Computed values

- gaseous Ru(Me-amd)(CO), name: carbonyl(N,N'-dimethylacetamidinato)ruthenium: binary-encounter-Bethe (BEB) theory on G0W0 levels//ωB97X-D3(BJ) (remark: not checked against measurements) peak total electron-impact ionization cross section 26.9 Å², electron energy at the peak of the ionization cross section 74 eV